[transition-state theory on ωB97M-V//r2SCAN+rVV10] a-HfO2 slab with 6.7 surface OH per nm², (cyclopentadienyl)trimethoxohafnium adsorbed on a full inhibitor layer of butanethiol (bound by BuSH + OH* → C4H9S* + H2O; 3.3 per nm²), less one molecule per cell,, 1.19 nm² supercell, gas pressure 10 Pa (remark: not checked against measurements; one patch of a glass that a learned potential made; with estimated vibrations): log10 of the equilibrium fractional coverage by the intact molecule, ignoring reactions (250 °C) = -1.2
[transition-state theory on r2SCAN+rVV10] clean c-TaN(100), distorted, HfCl4 adsorbed on a full inhibitor layer of butylphosphonic acid (bound by BuPO3H2 → PC4H10O3* + ½ H2; 5.2 per nm²), 1.54 nm² supercell, gas pressure 10 Pa (remark: not checked against measurements; includes a change in the slab's buckling; the ideal slab's distortion is peculiar to this cell; with estimated vibrations): log10 of the equilibrium fractional coverage by the intact molecule, ignoring reactions (250 °C) = -8.4